Crystal	Case	Theory	Remark	Wave number (harmonic) [cm^-1]
clean Si(111)-2×2 with adatoms	band of the symmetric C-H stretch of CH3 bonded to Si (one mode per cell) at the reacting site after the step SiH3CH3(g) → SiH2CH3* + H* (at an adatom and the nearest rest atom (bare Si and bare Si)), 1.5 nm² cell	GGA-PBEsol	the product may have lower forms	2943